Formula  Case  Method  Remark  Quadrupole coupling C_Q of ¹⁷O [MHz]
amorphous InGaZnO4 of low density (5.24 g/cm³)  O atom (bonded to 1 In, 1 Ga and 1 Zn; 3.90 Å from the defect) at interstitial H (charge -1; as a hydroxyl; nearest metals Zn at 2.4 Å, Ga at 2.6 Å, In at 2.6 Å, In at 2.7 Å and Ga at 2.9 Å)  LAK on r2SCAN geometries  such values missed their lab check; a learned potential made the glass; metals trap two of the electrons, and in HSE06 such forms are almost never as stable as charge +1  4.15